DFT results

fluorite CaF2, Ca-site Hf (Hf_Ca), 1/8 substitution
functional: DFT (r2SCAN)
remark: doubtful: two programs disagree under PBEsol
largest single-site spin moment (m_max): 0.989 μ_B

trigonal SrIr2O6 (strontium iridium oxide) (P-31m), Ir-site Rh (Rh_Ir), 1/6 substitution
functional: MS0
average DOS within approximately ±0.4 eV of the Fermi level: 0.524 states/eV per atom
spin polarization near the Fermi level: -12.97 %
net μ_spin per cell: 4.637 μ_B
largest single-site spin moment (m_max): 0.783 μ_B

orthorhombic In3Al2P3As2 (Imm2), neutral Al monovacancy (V_Al) (next to 2 As and 2 P), 30-atom host supercell, chemical potentials taken from the elemental phases
functional: DFT (PBEsol)
ΔEf: 4.31 eV

La4Y4Bi3Sb (I4mm)
functional: r2SCAN+D3(BJ)+SOC
average DOS within approximately ±0.4 eV of the Fermi level: 0.891 states/eV per atom
energy of mixing ΔE_mix (reference states: LaYBi and LaYSb, both in space group P4/nmm): 0.897 meV/atom